Calculated properties

transition-state theory on rev-vdW-DF2//r²SCAN+rVV10 run on methylated amorphous SiO2 with 2.8 Si-CH3/nm² and 1.4 OH/nm² (model of SiOCH), reaction O-H* + Hf(MeCp)2Me2 → O-Hf(MeCp)Me2* + MeCpH (Hf(MeCp)2Me2 = dimethylbis(methylcyclopentadienyl)hafnium), supercell area 1.45 nm², p_gas = 10 Pa (remark: this method missed its lab check on sticking probabilities; one patch of a glass that a learned potential made; the slab may have a lower form; with estimated vibrations) finished: log10 of the net rate per site in s⁻¹, ignoring competing reactions (150 °C) = -9.5, log10 of the net rate per site in s⁻¹, ignoring competing reactions (250 °C) = -8.2, log10 of the net rate per site in s⁻¹, ignoring competing reactions (350 °C) = -7.3, log10 of the net rate per site in s⁻¹, ignoring competing reactions (450 °C) = -6.6